Computed values

formula, space group, case, theory, remark, result
GeSe in non-crystalline form, -, "reaction Ge-Ge + H2O → Ge-OH + H-Ge of one molecule with one Ge-Ge bond, encounter complex, one 2.47 Å Ge–Ge bond taken as typical, attacked Ge bonded to 2 Se and 2 Ge, leaving Ge to 2 Se and 2 Ge angled at 91°, 102°, 151° from the bond", r²SCAN+rVV10, a learned potential made the glass, distance from the attacked Ge to the leaving Ge 2.47 Å; distance from the attacked Ge to the molecule's O 5.90 Å; distance from the molecule's O to the transferred H 0.98 Å; distance from the leaving Ge to the transferred H 6.48 Å
Mo2N, I41/amd, interstitial Ge, PBEsol on r²SCAN geometries, "not checked against measurements; the host's order may not be its lowest; the perfect host can distort, which makes this less sure; a lower, disordered structure isn't counted", solution energy (against bulk Ge) 3.87 eV
bare monoclinic HfO2(001), -, "N atom (in C10H30N5Ta; bonded to 2 C and Ta, and to Hf of the surface; N-C 1.47 Å, N-Ta 2.32 Å, N-surface Hf 2.16 Å) of reacted Ta(NMe2)5 (split into C8H24N4Ta (on Hf and O) and C2H6N (on Hf)), coverage 0.95 per nm²", HSE06 ΔSCF on r²SCAN+rVV10 geometries, "not checked against measurements; the surface is metastable, as it has a lower form; includes a rearrangement of the slab; other products may be lower", "core-level N 1s binding-energy shift (relative to N bonded to 2 C and Ta in gaseous Ta(NMe2)5, a mean over 5 such atoms) 0.71 eV"
amorphous In-Ga-Zn-O (In:Ga:Zn = 1:3:2), -, "O atom (neighbours Zn at 1.90 Å (which has 4 O), Ga at 1.91 Å (5 O), In at 2.16 Å (5 O); 2.44 Å from the defect) at interstitial H (charge -1; as H on metal; nearest metals In at 1.9 Å, Ga at 1.9 Å, Zn at 2.0 Å, Ga at 3.1 Å and Ga at 3.3 Å)", LAK on r²SCAN geometries, such values missed their lab check; a learned potential made the glass; usually not the lowest form at this charge, quadrupole coupling C_Q of ¹⁷O 3.78 MHz; field-gradient asymmetry η 0.32
2H-AlN, -, "nearest-neighbor N_i–N_i pair, charge -1, spin 1/2, about C1 symmetry, nucleus: Al with 5 N at 1.90 to 2.00 Å, 1.91 Å from the atom with the most spin", r²SCAN on HSE06 geometries, "the sign means little, as η is near 1", quadrupole coupling eQVzz/h of ²⁷Al -9.50 MHz
inward diffusion of Cl at the Si-terminated hexagonal MoSi2(10-11) surface, -, "1.4 Cl atoms/nm², from its most stable site on the surface to that up to 2.15 Å deep", RPBE on rescaled rev-vdW-DF2 geometries, not checked against measurements; a lower route may have been missed; the saddle leads to a state with a displaced host atom, overall barrier (without zero-point energy) 7.84 eV
"aqueous conversion of [Zn(CH2N5)(OH)(H2O)3] (trigonal bipyramidal, singlet, ligand bound by 1 ring N) to [Zn(CH2N5)(OH)(H2O)4] (octahedral, singlet, ligand bound by 1 ring N)", -, "balanced by liquid water; ligand, in any protonation state: 5-aminotetrazolate", ωB97M-V/SMD//B3LYP-D4 with 12 explicit outer waters and a learned potential's vibrations, not checked against measurements; unsure by about 10 kJ/mol, standard Gibbs energy change at 25 °C 6.0 kJ/mol
"adsorbed Ru monomer on compressively strained Ag(111) (3%, biaxial)", -, -, r²SCAN+rVV10, -, distance to the nearest Ag atom (at its lowest site) 2.68 Å; height above the clean surface's outermost atom (at its lowest site) 2.05 Å; Bader charge (at its lowest site) 0.17 e; magnitude of its Hirshfeld spin moment (at its lowest site) 2.84 μB; energy in the hcp hollow less that in the fcc hollow 0.009 eV
pristine Ir(111) slab, -, "band of the symmetric Co-C stretch of CH bonded to two C and Co (one mode per cell) at the reacting site after the step CoCp(CO)2 → Co(C5H5)(CO)* + CO*, 1.0 nm² supercell", rev-vdW-DF2, not checked against measurements; the product may have lower forms, "infrared intensity (per cell, field normal to the surface) 0.7 km/mol"
"thermal ALD of rhodium on the (111) surface of rhodium by sequential exposure to [Rh(η5-C5H4Et)(η4-1,3-cyclohexadiene)] and NH3", -, "doses: 10 Pa for 2 s then 100 Pa for 10 s, with 5 s purges, chd: 1,3-cyclohexadiene", a mean-field microkinetic model on rev-vdW-DF2 (worse than guessing on published processes), "this model missed its lab check; the model has no sink for the precursor's carbon, so any that stays limits growth; self-limited growth, with solid C favoured; the cycles swing, perhaps falsely, and their mean is taken", net Rh growth per cycle (400 °C) 0.30 atoms/nm²
InAl3As4, P-43m, "Ge_As, ordered structure, atoms exchanged with the bulk elements", rev-vdW-DF2 with HSE06 band edges, not checked against measurements, formation energy with Fermi level in mid gap 1.27 eV; most stable charge with Fermi level in mid gap -1 e
the reaction Ta((CH3)3CN)(HN(CH3)2)(N(CH3)2)2(NH2)* → Ta((CH3)3CN)(N(CH3)2)2(NH2)* + HN(CH3)2* on N-terminated ε-TaN(10-11), -, -, optB88-vdW//rev-vdW-DF2, "the same calculation in rev-vdW-DF2 missed its lab check; the barrier may be too low, as DFT didn't follow the whole path", activation barrier from the adsorbed reactant 0.01 eV
"hydroxylated α-Al2O3(1-102), with 4.1 terminal OH and 4.1 bridging OH per nm²", -, "surface O atom (bonded to 2 Al, and to C of the adsorbate; 1.3 Å below the adsorbate-free surface's top heavy atom) beside intact adsorbed acetic acid, coverage 0.82 per nm²", PBEsol ΔSCF on r²SCAN+rVV10 geometries, a bond of the surface opens, "core-level O 1s binding energy (from the vacuum level of the adsorbate-free surface, calibrated to one measured line) 536.77 eV; core-level O 1s binding-energy shift (relative to the substrate's own line) 0.90 eV"
the reactant complex of the gas-phase protolysis MnCp2 + CH3CH2OH → Mn(CH3CH2O)Cp + CpH, -, sextet, ωB97X-D3(BJ), -, Mn-C distance (bond that the reaction breaks) 2.35 Å; Mn-C Mayer bond order (bond that the reaction breaks) 1.16; H-O distance (bond that the reaction breaks) 0.97 Å; H-O Mayer bond order (bond that the reaction breaks) 0.91; Mn-O distance (bond that the reaction forms) 2.24 Å; Mn-O Mayer bond order (bond that the reaction forms) 0.26
clean NiAl(110) surface, -, "ordered monolayer of the phosphonic acid C10H6F17O3P (R-PO(OH)2 → RPO3* + H2, R = 1H,1H,2H,2H-perfluorodecyl), 3.46 molecules/nm², 2 per cell", optB88-vdW on rev-vdW-DF2 geometries, not checked against measurements; noisy by about 0.05 eV, work function of the uncoated surface 4.90 eV
diamond cubic Si, Fd-3m, "nearest-neighbor Si_i–B_Si pair, μ_tot(q = 0) = 1 μB, μ_tot(q = -1) = 0 μB", HISS, one charge is never the lowest (negative U), mass-weighted displacement ΔQ between the charge states (0/-1) 2.20 amu^½ Å; largest displacement of an atom between the charge states (0/-1) 0.26 Å
interstitial H near the interface of amorphous HfO2 on monolayer WS2, -, "0.4 Å into the monolayer WS2 from interface 1, bonded to 1 O at charge +1, bonded to 1 Hf at charge -1", r²SCAN+rVV10, one site in one model; a metastable level in HSE06; its depth differs with its charge; the same calculation in HSE06 missed its lab check, transition level above valence band of monolayer WS2 (0/-1) 0.26 eV
4H-SiC, P63mc, "B on Si's site next to S on C's site, in its lowest form at each charge", r2SCAN, not checked against measurements, "relaxation volume (charge 0) 3.3 Å³; slope of the formation energy with tensile biaxial strain in the (001) plane (charge 0) -60 meV/%; slope of the formation energy with tensile strain under uniaxial stress along [100] (charge 0, minimum over orientations) -28 meV/%; slope of the formation energy with tensile strain under uniaxial stress along [100] (charge 0, maximum over orientations) -17 meV/%"
hydroxylated (111) surface of bixbyite-type In2O3 with a bridging OH coverage of 3.4 nm⁻², -, "In atom (in CH4InO; bonded to O and C, and to 2 O of the surface) of the adsorbed product of the step O-InMe2* + H2O → O-InMe(OH)* + CH4 (earlier: InMe3 binds at O-H and loses Me as CH4), surface concentration Γ = 0.56 nm⁻²", HSE06 ΔSCF on r²SCAN+rVV10 geometries, "its lab check passed, but had no case like this; the product may have lower forms", core-level In 3d5/2 binding-energy shift (relative to the substrate's own line) 1.03 eV
Ga-Zn-O in the amorphous phase (Ga:Zn at. ratio 2:1), -, "O atom (bonded to 2 Ga and 1 Zn; 3.23 Å from the defect) at interstitial H (charge +1; as a hydroxyl; nearest metals Ga at 2.4 Å, Ga at 2.6 Å, Zn at 2.6 Å, Ga at 2.6 Å and Zn at 3.2 Å)", HSE06 on r²SCAN geometries, such values missed their lab check; a learned potential made the glass, quadrupole coupling C_Q of ¹⁷O 5.69 MHz
amorphous InGaZnO4 with a surface OH density of 6.9 nm⁻², -, "band of the O-H stretch of hydrogen-bonded OH bonded to Ga and In (one mode per cell) at the reacting site before the step O-H* + O-SiH2(NHtBu)* → (O)2SiH2* + tBuNH2 (earlier: SiH2(NHtBu)2 binds at O-H and loses NHtBu as tBuNH2), 1.2 nm² supercell", rev-vdW-DF2, "one small patch, and a learned potential made the glass", mean length of the stretching bonds 1.007 Å
MgAl2O4 in non-crystalline form, -, "reaction Al-O + HF → Al-F + H-O of one molecule with one Al-O bond, one site chosen for a low-lying TS, bond length 1.76 Å, attacked Al neighbors: 4 O, leaving O neighbors: 2 Al + 1 Mg, angles to the bond: 109°, 151°", r²SCAN on r²SCAN+rVV10 geometries, not checked against measurements; a learned potential made the glass; other bonds change too; the search is unsure in glasses with a metal, energy of the molecule beside the bond before it reacts (relative to the free gas and the empty glass) -0.43 eV
ZrN, Fm-3m, "Ga dissolved, element-rich limits at μi = μi(pure element) or where a vacancy formation energy reaches zero, other compounds neglected", RPBE on r²SCAN geometries, the same calculation in r2SCAN missed its lab check, "equilibrium activation energy of diffusion by N vacancies, from its most stable site (Zr-rich) 2.81 eV; equilibrium activation energy of diffusion by N vacancies, from its most stable site (N-rich) 8.09 eV"
the gas-phase abstraction Hf(N(CH3)2)4 + CH3 → Hf(CH3NCH2)(N(CH3)2)3 + CH4, -, -, ωB97M-V//ωB97X-D3(BJ), this method missed its lab check on transition metals' reaction enthalpies, reaction enthalpy at 298 K -67.3 kJ/mol; Gibbs energy of reaction at 100 °C and 1 bar -70.3 kJ/mol; Gibbs energy of reaction at 200 °C and 1 bar -71.3 kJ/mol; Gibbs energy of reaction at 300 °C and 1 bar -72.3 kJ/mol; Gibbs energy of reaction at 400 °C and 1 bar -73.4 kJ/mol
HfZrO4, Pc, "Rh_Hf, μ_tot(q = +1) = 2 μB, μ_tot(q = 0) = 1 μB", HSE06, -, mass-weighted displacement ΔQ between the charge states (+1/0) 2.83 amu^½ Å; largest displacement of an atom between the charge states (+1/0) 0.24 Å
zinc diffusion along the Σ9 (114)[1-10] symmetric tilt grain boundary in bcc Mo, -, -, r2SCAN, this method missed its lab check, "activation energy including any defect formation (along [1-10]) 2.08 eV; activation energy including any defect formation (along [22-1]) 3.03 eV; activation energy in the easiest direction minus the bulk's -2.28 eV; activation energy in the easiest direction minus the bulk's, plus the segregation energy -3.01 eV"
monoclinic ZrO2, -, "Co_Zr, charge +1, spin 2, about C1 symmetry, nucleus: O with 1 Co at 1.73 Å and 2 Zr at 2.25 to 2.26 Å, 1.73 Å from the atom with the most spin", HSE06, "a lower, rearranged state exists; the ground state is unsure", net p spin on the atom (in its PAW sphere) 0.276 electrons
orthorhombic-phase (100) Hf0.5Zr0.5O2 on top of a-SiO2, -, Zr atom (bonded to 1 N at 1.95 Å and 6 O at 2.12 to 2.37 Å; bonded to the added N; 1.5 Å into the orthorhombic Hf0.5Zr0.5O2 from the interface) at an O vacancy with added N (charge -1; 0.8 Å into the orthorhombic Hf0.5Zr0.5O2 from the interface) in a stack, r²SCAN ΔSCF on HSE06 geometries, atoms' shifts narrowly missed their lab check; one small model of the interface; the alloy is an ordered stand-in, core-level Zr 3d binding-energy shift (relative to the mean line inside the orthorhombic Hf0.5Zr0.5O2 without the defect) -1.33 eV
RhAl, Pm-3m, "Ar bound to the Rh vacancy, argon with 8 Al and 6 Rh in its coordination shell", r2SCAN, "rough, from a coarse k-mesh", relaxation volume 11.9 Å³
gaseous YCl3(NMe3), -, name: trichloro(trimethylamine)yttrium, G0W0@ωB97X-D3(BJ)//ωB97X-D3(BJ), not checked against measurements, "binding energy of occupied level 7 (counted from the highest, with levels of like energy grouped) 14.7 eV; binding energy of occupied level 8 (counted from the highest, with levels of like energy grouped) 15.5 eV; binding energy of occupied level 9 (counted from the highest, with levels of like energy grouped) 17.4 eV; binding energy of occupied level 10 (counted from the highest, with levels of like energy grouped) 17.8 eV; binding energy of occupied level 11 (counted from the highest, with levels of like energy grouped) 21.3 eV; binding energy of occupied level 12 (counted from the highest, with levels of like energy grouped) 23.5 eV"
reaction Me-amd* → CH3NC(CH2)NCH3* + H* on Al/Cu-terminated θ-CuAl2(101), -, "Me-amd: N,N'-dimethylacetamidinate", RPBE//rev-vdW-DF2, -, activation barrier from the adsorbed reactant 1.70 eV
"Y2O3(111) (bixbyite, fluorinated, bridging F at 3.1 nm⁻²)", -, "C atom (in C2H5S; bonded to 2 H, C and S) of reacted EtSH (split into C2H5S (on Y) and H (on O)), surface concentration Γ = 0.52 nm⁻²", HSE06 ΔSCF on r²SCAN+rVV10 geometries, not checked against measurements; other products may be lower, "core-level C 1s binding-energy shift (relative to C bonded to 2 H, C and S in gaseous EtSH) -1.52 eV"